DFT results

Q: What does r²SCAN give for Ba2Cu2In in Immm?
A: The N(E) within ~0.2 eV of E_F is 0.669 states/eV per atom, the intraband plasma frequency ω_p (isotropic average) is 3.475 eV and the directionally averaged resistivity–mean free path product is 18.74 10⁻¹⁶ Ω m².

Task: estimate the MACE-MPA-0 (machine-learned potential) result for PbTi4O9 in C2 (on the lattice of PbGe4O9).
Answer: softest optical mode frequency at q = 0 (negative if unstable) 24.99 cm^-1

Task: estimate the optB86b-vdW result for CuGaAl in P4/nmm, no. 129.
Answer: N(E) within ~0.2 eV of E_F 0.294 states/eV per atom

Q: What does HSE06 give for Mg2TiTaN4 in P2/m, no. 10?
A: The N(E) within ~0.2 eV of E_F is 0.196 states/eV per atom.

Q: What does HSE06 give for InGaPSb in P3m1, no. 156 (-1% biaxial strain in the (0001) plane)?
A: The N(E) within ~0.2 eV of E_F is 0.067 states/eV per atom.

Q: What does r²SCAN give for TaWV2S8 in Pmm2 (+2.4% biaxial strain in the (010) plane, other dimensions held)?
A: The magnetization M is 0.21 Bohr magnetons per atom.

Q: What does LDA give for Cs2PtP2 in Cmcm, no. 63?
A: The softest optical mode frequency at q = 0 (negative if unstable) is 40.50 cm^-1.

Task: estimate the HSE06 result for Sr2CaGaN3 in P4/mmm, no. 123 (+1.8% shear strain between [110] and [001]).
Answer: computed band gap 0.39 eV